First-principles data

According to DFT-r2SCAN, CaRh4As12 (Im-3) has an interband ε2 (3 eV) of 26 and an interband ε2 (5 eV) of 12.